With HISS, we obtain for N on O's site with added H near the interface of amorphous Al2O3 on ZnO(11-20) (at a depth of 2.3 Å in the ZnO from interface 1) (remark: one site in one model; the passivant doesn't stay bonded at the defect; the same calculation in HSE06 missed its lab check) a Fermi level position above the ZnO VBM where the stable charge state changes between +3 and +2 of 1.06 eV, a Fermi level position above the ZnO VBM where the stable charge state changes between +2 and +1 of 1.40 eV and a Fermi level position above the ZnO VBM where the stable charge state changes between +1 and 0 of 1.63 eV.